Calculated properties

1. CsCl-type YIn, hafnium substituting for yttrium, 1 in every 16 substituted: r2SCAN+D3(BJ)-ATM+SOC density of states within about 0.4 eV of the Fermi energy 0.565 states/eV per atom
2. Ba₂GaSnAs in No. 11: PBEsol atomic volume 34.4 Å³/atom
3. FeCo₂Ga in No. 225, lead substituting for cobalt, 1 in every 16 substituted: r2SCAN density of states within about 0.4 eV of the Fermi energy 0.296 states/eV per atom, spin polarization near the Fermi level 2.57 %, total spin magnetic moment of the cell 44.96 μ_B, highest spin magnetic moment among all atomic sites 3.092 μ_B
4. CaTiIrGa in No. 216: vdW-DF (remark: doubtful) electron effective mass m* 1.01 m_0
5. ZrAg5 in C2/m, Cu substituting for Ag (next to 12 Ag), 1 in 30: HSE06 substitutional energy 0.29 eV
6. Mg₄La₂PtAg(110) in No. 38, 3.9 Å thick film: SCAN+rVV10 density of states within about 0.2 eV of the Fermi energy 0.852 states/eV per atom
7. CaZr₃N₄ in No. 194, neutral nitrogen vacancy defect (next to 6 Zr), 48-atom simulation cell, with respect to the elemental phases: r2SCAN energy of formation 3.67 eV
8. Ni4Si in I4/m, Zn substituting for Ni, 4.17% Zn: v2-sregTM density of states within about 0.4 eV of the Fermi energy 1.055 states/eV per atom
9. Cu₅Ge in No. 12: SG4 (remark: doubtful: it includes the strain energy of another functional's geometry) formation energy per atom -0.05 eV atom⁻¹
10. YSc₄AlN₆ in No. 12: r2SCAN+D3(BJ) hole effective mass (harmonic mean over directions) 0.367 m_0
11. BiInF₆ in No. 148: r2SCAN lattice parameter a 5.522 angstrom, c 15.39 angstrom
12. Sc₂Cu₂Hf₂AsS₇ in No. 26, two solute atoms far from each other: WC (remark: doubtful: it includes the strain energy of another functional's geometry) pair interaction energy E_int (negative values indicate attraction) -0.059 eV
13. WRhPt₁₄ in No. 123, neutral platinum vacancy defect (site 1 of 5), calculated in a cell of 32 atoms: HISS density of states within about 0.4 eV of the Fermi energy 0.819 states/eV per atom
14. chalcopyrite magnesium germanium arsenide, niobium substituting for magnesium, 1 in every 10 substituted: PBEsol+DMFT largest persistent d-electron local moment in the paramagnet 1.058 μ_B, maximum equal-time d-shell moment 1.895 μ_B
15. MgSn₅Te₆(010) in No. 12, 13.2 Å thick film: rVV10 (remark: doubtful: it includes the strain energy of another functional's geometry) surface energy 0.42 J m⁻²
16. Mg2CdY3PtCu2 in Amm2: PBEsol calculated bandgap energy 0.00 eV
17. Ca₂PbBr₆(101̄0) in No. 162, 6.3 Å thick film: GW (G0W0 from r2SCAN) calculated minimum direct band gap 6.348 eV
18. SrCu₃(112̄0) in No. 166, 8.3 Å thick film: vdW-DF-cx density of states within about 0.2 eV of the Fermi energy 0.421 states/eV per atom
19. LiCeCu2P2, (11-20) film, about 8 Å thick: HSE06 total magnetic moment per atom 0.17 μB/atom
20. HfTi2N in Cmmm, Pb substituting for Ti, 1 in 18: SevenNet-0 (machine-learned potential) substitutional energy 1.44 eV
21. FeAs₄ in No. 12: MACE-MPA-0 (machine-learned potential) atomic volume 18.5 Å³/atom
22. Ga₆AlAs₄Sb₃ in No. 1: r2SCAN lattice parameter a 4.156 angstrom, unit-cell parameter b 7.182 angstrom, c 12.44 angstrom
23. Ag₂GeSSe₂(010) in No. 36, 10.7 Å thick film: r2SCAN surface energy 0.23 J m⁻²
24. SrLaAsSe in R3m, Bi substituting for Se, 1 in 7: HSE06 (remark: doubtful) calculated width of the largest electronic gap close to EF 0.566 eV, total spin magnetic moment of the cell 1 μ_B
25. MnCo₄Ru in No. 38: SevenNet-l3i5 (machine-learned potential) transverse wave speed cT in a polycrystalline solid 3.062 km/s, Debye temperature from elastic constants 446.6 K
26. Au₇In₆Sn₂ in No. 146, germanium substituting for indium (11-fold site), 1 in every 12 substituted: MACE-MPA-0 (machine-learned potential) substitutional energy 0.44 eV
27. Ti₃Ir(110) in No. 225, 6.6 Å thick film: rev-vdW-DF2 (remark: doubtful: it includes the strain energy of another functional's geometry) surface energy 2.25 J m⁻²
28. Ti2NbRu3 in P4/mmm: r2SCAN formation energy per atom -0.65 eV atom⁻¹
29. Sc₂Pt₃CuSi₄ in No. 115, cobalt substituting for platinum (12-fold site), 1 in every 12 substituted: TM (remark: doubtful: it includes the strain energy of another functional's geometry) substitutional energy 0.83 eV
30. lanthanum niobate(010) in No. 13, 5.7 Å thick film: PBEsol surface energy 1.08 J m⁻²
31. In₄GeS₃(001) in No. 59, 8.5 Å thick film: LDA density of states within about 0.2 eV of the Fermi energy 0.187 states/eV per atom
32. NaLi₂CrO₄(100) in No. 121, 5.0 Å thick film: r2SCAN total magnetic moment per atom 0.12 μB/atom